formula, symmetry, system, theory, remark, energy difference ΔE with respect to the C2 arrangement having 50% dissimilar-atom pairs [meV per atom]
Mg2Cd2ZnHgTe6, P1, C2 order with 75% unlike pairs, PBE+D3, doubtful: it includes the strain energy of another functional's geometry, 0.764
ordered Ta0.25Nb0.75N, "C2, monoclinic", "C2 ordered phase, 38% dissimilar pairs", PET-OMat-S (machine-learned potential), -, 0.388
As2In3P, "C2, monoclinic", "C2 ordered phase, 56% dissimilar pairs", r2SCAN, -, 0.923